Simulation summary

crystal  symmetry  case  theory  remark  result
V3O4Se2  P3m1  -  HSE06+D3(BJ)  doubtful  volume 12 A^3/atom
Fe₂Ir₄Cu₃  C2/m, No. 12  -  HISS  -  magnetic moment per atom 1.1 μ_B/atom
tetragonal zircon BiVO₄  -  biaxially strained by -1.2% in the (001) plane  r²SCAN  -  εzz (z normal to the (001) plane) 0.798 %
C₂H₆Se₆  P2₁/c, No. 14  -1% uniaxial deformation along [010]  PBE0  -  computed minimum direct band gap 2.092 eV